In2GaAlO6 (R3), -3% biaxial strain in the (0001) plane
functional: HSE06@PBE
calculated electronic band gap: 4.04 eV